compound	system	method	remark	transition level ε(−1/0) measured down from the CBM [eV]	transition level ε(−2/−1) measured down from the CBM [eV]	transition level ε(−1/0) measured from the VBM [eV]	transition level ε(−2/−1) measured from the VBM [eV]
interstitial O in amorphous InGaZnO4 of low density (4.75 g/cm³)	at a site where it rests at charge 0 as a peroxide ion, with O bonded to Zn at 1.92 Å, In at 2.20 Å, and O bonded to In at 2.14 Å, In at 2.31 Å	DFT-r2SCAN	a learned potential made the glass; not checked against measurements, and a related check on crystals missed; a single hole may be bound too weakly; one site in one model; includes a lasting rearrangement of the glass	0.33	1.00	1.28	0.61